Within PET-OMat-S (machine-learned potential), rhombohedral AgDyS$_2$ [R$\bar{3}$m] is found to have a formation energy of -1.29 eV per atom. Ta2NbGe3 [P-3m1] was studied in PET-OMat-S (machine-learned potential), where its formation energy equals 0.04 eV per atom. Within PET-OMat-S (machine-learned potential), tetragonal WPt [P4/mmm] is found to have a formation energy of -0.18 eV per atom. trigonal Sn$_3$PtSe$_8$ [P$\bar{3}$m1] was studied in LDA, where its formation energy equals -0.36 eV per atom. Within PET-OMat-S (machine-learned potential), hexagonal NiAgIn [P6$_3$/mmc] is found to have a formation energy of 0.14 eV per atom. TiHf2VSi4 [Pmmm] was studied in MACE-MPA-0 (machine-learned potential), where its formation energy equals -0.40 eV per atom. orthorhombic Hg$_2$ZnS$_2$Se [Imm2] was studied in GGA-PBEsol, where its formation energy equals -0.36 eV per atom. cubic TiWRh$_4$ [F$\bar{4}$3m] was studied in GGA-PBE, where its formation energy equals -0.01 eV per atom.